Compound & Symmetry & System & Method & Enthalpy of formation [eV per atom] & measured \\
\hline
Ca$_{2}$AgAu$_{2}$ & No. 71 & - & DFT (r2SCAN) & -0.67 & - \\
sarcopside Fe3(PO4)2 & P21/c & - & hybrid DFT (HSE06) & -2.12 & - \\
Zr$_{8}$C$_{4}$O$_{3}$ & No. 166 & - & DFT-LDA & -1.80 & - \\
Cs$_{6}$Mn$_{3}$Cl$_{14}$ & No. 143 & - & r2SCANh & -1.92 & - \\
CsNaSe & No. 129 & - & DFT (r2SCAN) & -1.32 & - \\
SrLaCu4 & Immm & - & DFT (r2SCAN) & -0.10 & - \\
BaLa$_{8}$CoSi$_{6}$O$_{26}$ & No. 143 & - & r2SCAN+U & -3.51 & - \\
La2Pt6Al & R-3m & - & DFT (r2SCAN) & -1.03 & - \\
iron(II) orthogermanate & No. 62 & - & r2SCAN+U & -1.68 & - \\
diniobium pentoxide & No. 63 & - & hybrid DFT (HSE06) & -2.70 & Nb2O5 (phase not stated): formation enthalpy = -2.8144 eV/atom (298 K) \\
Nb$_{2}$CH$_{2}$ & No. 164 & - & DFT (r2SCAN) & -0.48 & - \\
Mo40B24S & P422 & no spin & DFT (r2SCAN) & -0.32 & - \\